Calculated properties

Formula	Space group	Functional	Remark	Electron effective mass m* [m₀]
AgAuGa2Se4	P2/m	DFT-PBEsol	-	0.75
Li2SrCaAs2	P-3m1	DFT-r2SCAN	-	0.46
Sc2MnNbO7	Cm	HLE17	doubtful	7.70
Na4AgI5	Immm	mTASK	-	0.94
Mg2CdZnS4	P-4m2	DFT-PBEsol	-	0.20
Ba2SH2	P-3m1	DFT-r2SCAN	-	0.70
GaAl2BAs4	P3m1	r2SCAN-L	doubtful: the gap is so narrow that the bands may be inverted	0.09
Mg2Pb2SnS5	R3m	DFT-HSE06	-	0.32
La3NOSe2	C2/m	r2SCAN+D3(BJ)-ATM	-	0.84
CdPb3S3Se	R3m	BEEF-vdW	doubtful	0.19
BaBi2S4	R-3m	r2SCAN+rVV10+SOC	-	0.32
Ba2CuAgCd2S5	Cm	r2SCAN+D4	-	0.27
Na2SrS2	P-3m1	DFT-PBEsol	-	0.27
Mg3CdTe3S	R3m	vdW-DF3-opt2	-	0.17
ScGa2AlN4	Pmm2	TPSS	-	0.27
GaAlNAs	Cc	DFT-r2SCAN	-	0.14